Crystal  Case  Method  Remark  Migration barrier of the pair of substitutional P and a vacancy on Cu sites (along [-101]) [eV]  Migration barrier of the pair of substitutional P and a vacancy on Cu sites (along [1-21]) [eV]
phosphorus interfacial diffusion at the coincidence-lattice interface of Cu(111) against Si₃N₄(0001) in its β phase  9:1 heterointerface supercell, azimuthal angle 0°, misfit strain of -0.3% and -0.3% accommodated in Si₃N₄  GGA-PBEsol  the same calculation in r2SCAN missed its lab check; an idealized interface  1.00  1.00